Computed values

transition-state theory on optB88-vdW//r2SCAN+rVV10 gives the reaction Mn(iPr-amd)2 → C16H33MnN4* + H* (by C-H scission; Mn(iPr-amd)2 = bis(N,N'-diisopropylacetamidinato)manganese) on bare Cu(111) slab (1.48 nm² cell, gas at 10 Pa) (remark: r2SCAN+rVV10 missed its lab check on sticking probabilities; assumes that the H is carried off; crowded by its periodic images; the adsorbed molecule has a nearly broken bond; with estimated vibrations) a log10 of net reaction events per site per second at 150 °C, disregarding competing reactions of 2.0, a log10 of net reaction events per site per second at 250 °C, disregarding competing reactions of 4.0, a log10 of net reaction events per site per second at 350 °C, disregarding competing reactions of 4.0 and a log10 of net reaction events per site per second at 450 °C, disregarding competing reactions of 3.6.
transition-state theory on optB88-vdW//r2SCAN+rVV10 gives MoOF4 adsorbed on a full inhibitor layer of butanethiol (bound by BuSH → C4H9S* + ½ H2; 6.1 per nm²) on bare W(110) slab (1.48 nm² cell, gas at 10 Pa) (remark: not checked against measurements; the adsorbed precursor is ionized, so this holds only at about one per cell; with estimated vibrations) a log10(θ) at adsorption-desorption equilibrium for the intact molecule, 400 °C, reactions ignored of -3.7.
r2SCAN+rVV10 gives the reaction [C5H7O2]* + MoCl5 → Cl* + [C5H7O2]MoCl4* at a full inhibitor layer of acetylacetone (enol) (bound by Hacac + OH* → C5H7O2* + H2O; 3.3 per nm²) on amorphous HfO₂ film surface with an areal OH density of 6.7/nm² (1.19 nm² cell) (remark: not checked against measurements; an electron may have moved between the precursor and the surface; one patch of a glass that a learned potential made; the adsorbed precursor is ionized, so this holds only at about one per cell) an activation barrier relative to the adsorbed state of 1.44 eV.
optB88-vdW//r2SCAN+rVV10 gives the reaction MoF6 → MoF4* + F* + F* at a full inhibitor layer of butylphosphonic acid (bound by BuPO3H2 → PC4H10O3* + ½ H2; 5.9 per nm²), less one molecule per cell, on bare Mo(110) slab (1.54 nm² cell) (remark: not checked against measurements; its electronic state is in doubt; other bonds change too; the reference layer relaxed to a lower form; the top may be a constrained point on the way into the layer) a transition-state energy referenced to the reactants at infinite separation of 1.28 eV.
transition-state theory on rev-vdW-DF2//r2SCAN+rVV10 gives the reaction [C6H6N]* + ZrCp(NMe2)3 → NMe2* + [C6H6N]Zr(C5H5)(NMe2)2* (ZrCp(NMe2)3 = (cyclopentadienyl)tris(dimethylamido)zirconium) at a full inhibitor layer of aniline (bound by aniline → C6H6N* + ½ H2; 4.5 per nm²), less one molecule per cell, on TiN(100) (clean surface) (1.78 nm² cell, gas at 10 Pa) (remark: not checked against measurements; a product has no bond to the surface, and might desorb; other bonds change too; with estimated vibrations) a log10 of net reaction events per site per second at 150 °C, disregarding competing reactions of -27.9, a log10 of net reaction events per site per second at 250 °C, disregarding competing reactions of -24.0 and a log10 of net reaction events per site per second at 350 °C, disregarding competing reactions of -21.2.
r2SCAN+rVV10 gives the reaction [C2H3O2]* + CoCp(CO)2 → [C2H3O2]Co(C5H5)(CO)* + CO (CoCp(CO)2 = dicarbonyl(cyclopentadienyl)cobalt) at a full inhibitor layer of acetic acid (bound by AcOH → C2H3O2* + ½ H2; 7.6 per nm²) on bare Ru(0001) (1.57 nm² cell) (remark: not checked against measurements; its electronic state is in doubt) a transition-state energy referenced to the reactants at infinite separation of 1.93 eV and an activation barrier relative to the adsorbed state of 2.40 eV.
HSE06-D3(BJ)//r2SCAN+rVV10 predicts that the reaction O-H* + Ru(tmm)(CO)3 → O-Ru(CO)3(tmm·H)* (Ru(tmm)(CO)3 = tricarbonyl(trimethylenemethane)ruthenium) at a full inhibitor layer of 1,3-diisopropylimidazol-2-ylidene (bound by IiPr + H* → C9H17N2*; 0.7 per nm²) on amorphous SiO₂ film surface with an areal OH density of 4.1/nm² (1.45 nm² cell) (remark: not checked against measurements; one patch of a glass that a learned potential made; the slab has a lower form) has a transition-state energy referenced to the reactants at infinite separation of 0.43 eV, an activation barrier relative to the adsorbed state of 1.13 eV, a ΔETS, inhibited minus uninhibited surface, each at its best site of 0.31 eV and a reaction energy from the separated reactants to the adsorbed products of -0.76 eV.